Formula  Space group  Theory  Result
MgGeN2  R3m  PBE  C44 52.90 GPa
Cs2AgYCl6  Fm-3m  PBEsol  orientationally averaged electronic relative permittivity εr,∞ 3.314; long-wavelength index of refraction (isotropic average) 1.820; birefringence (ne − no) 0.000